First-principles data

We ran GGA-PBEsol on Au9 Cs2 Mg1 in Pmm2 and found that its net spin moment is 0.00 μB/atom.

When Hf6NiPd in Pm-3 is calculated with r²SCAN, the net spin moment is 0.00 μB/atom.

We ran r2SCAN+U on O10 Ti1 V2 W1 in P2_1 and found that its net spin moment is 0.00 μB/atom.

We ran r2SCAN+rVV10 on Al2 Ga2 Mg1 Se6 Te2 Zn1 in P3m1 and found that its net spin moment is 0.00 μB/atom.

We ran r²SCAN on Co5 Mn1 Pt4 in C2 and found that its net spin moment is 1.54 μB/atom.

We ran r²SCAN on CrB-type VB and found that its net spin moment is 0.00 μB/atom.

When Ho1 Na1 O6 Ti2 in Pmn2_1 is calculated with r²SCAN (remark: 4f moments left out), the net spin moment is 0.00 μB/atom.

We ran r²SCAN on Ga8 In2 Ni3 Pt2 in R-3m and found that its net spin moment is 0.00 μB/atom.

When Ni3IrAs3Se5 in P1 is calculated with r²SCAN, the net spin moment is 0.00 μB/atom.

When Ce1 N8 Th1 Zr4 in Amm2 is calculated with r²SCAN, the net spin moment is 0.00 μB/atom.

We ran r²SCAN on Cs1 Na2 P11 in P2_1 and found that its net spin moment is 0.00 μB/atom.

We ran rev-vdW-DF2 on Se2 Te1 in P-3m1 and found that its net spin moment is 0.00 μB/atom.

We ran r²SCAN on Co2 Fe1 Ti1 in P4/mmm and found that its net spin moment is 1.43 μB/atom.

When Ac2 N3 Os1 in Immm is calculated with r2SCAN+rVV10, the net spin moment is 0.00 μB/atom.

When Sr5Sn2P6 in Pbam is calculated with r²SCAN, the net spin moment is 0.00 μB/atom.

When rock-salt SnSe is calculated with r2SCAN+rVV10, the net spin moment is 0.00 μB/atom.

When Al8 Li1 Na1 Pt4 in P-3m1 is calculated with r²SCAN, the net spin moment is 0.00 μB/atom.

When Al1 Na1 O2 in Cc is calculated with HSE, the net spin moment is 0.00 μB/atom.

We ran r²SCAN on K1 O8 V3 in P2_1/m and found that its net spin moment is 0.00 μB/atom.

When CaB2O4 in I-4 is calculated with HSE, the net spin moment is 0.00 μB/atom.

We ran r²SCAN on Au2 Si2 Th1 in I4/mmm and found that its net spin moment is 0.00 μB/atom.

We ran r²SCAN on O5 Sc3 Tl1 in Cmcm and found that its net spin moment is 0.00 μB/atom.

We ran r2SCAN+rVV10 on Ca1 Mg1 Te2 in I-42d and found that its net spin moment is 0.00 μB/atom.

We ran LDA on Mg1 S10 Sc8 Si1 in P-1 and found that its net spin moment is 0.00 μB/atom.

We ran r2SCANh on Ag1 Al8 Bi22 O48 Y1 in Pm and found that its net spin moment is 0.00 μB/atom.

We ran r²SCAN on Na1 P1 in P2_12_12_1 and found that its net spin moment is 0.00 μB/atom.

We ran r2SCAN0 on Ba31TmO31N in C2/m (remark: 4f moments left out) and found that its net spin moment is 0.00 μB/atom.

We ran r2SCAN+rVV10 on Al2 As1 In1 Se4 Zn1 in P1 and found that its net spin moment is 0.00 μB/atom.

We ran r²SCAN on Mn1 N1 in P4 and found that its net spin moment is 0.06 μB/atom.

We ran r2SCAN+rVV10 on Hf1 Lu2 Mg1 Te6 in P-31m and found that its net spin moment is 0.00 μB/atom.

We ran r2SCAN+rVV10 on Ba7 O15 Ti4 in I4/mmm and found that its net spin moment is 0.00 μB/atom.

When Ba2Sc8Ir5Cu3 in I4/mmm is calculated with r²SCAN, the net spin moment is 0.00 μB/atom.